| formula | symmetry | case | lab value | method | remark | result |
|---|---|---|---|---|---|---|
| B1 Be1 Si1 | F-43m | lattice fixed to that of BeAlB | - | AM05 | - | calculated band gap 0.00 eV |
| Ba2Cd3AgGe4 | C222 | - | - | DFT (PBEsol) | doubtful | D(E) averaged from about 0.2 eV below to about 0.2 eV above EF 0.196 states/eV per atom |
| In2 Lu1 Y3 Zn2 | P-4m2 | - | - | DFT (r2SCAN) | - | longitudinal sound velocity vl (polycrystalline) 4.071 km/s; polycrystalline shear wave velocity 2.285 km/s; Debye temperature from elastic wave velocities 261.6 K |
| Ti3RhMnCo | I4/mmm | - | - | MGGAC | - | total magnetic moment per atom 0.17 μB/atom |
| h-boron nitride | - | shear strain of +4.5% between the [0001] and [1-100] directions | unstrained BN (hexagonal, P63/mmc): band gap 6.4 eV (approximate) | GW (G₀W₀@HSE06) | - | calculated band gap 6.41 eV |
| Au1 O8 Rb1 S1 Se1 | P1 | - | - | DFT (PBEsol) | - | polycrystalline shear wave velocity 1.255 km/s; Debye temperature from elastic wave velocities 164.9 K |
| Al1 La2 Y1 | P4mm | - | - | DFT (PBEsol) | - | Debye temperature from elastic wave velocities 212.8 K |
| SrPt3Si2 | P6/mmm | - | - | DFT (r2SCAN) | doubtful | D(E) averaged from about 0.2 eV below to about 0.2 eV above EF 0.477 states/eV per atom |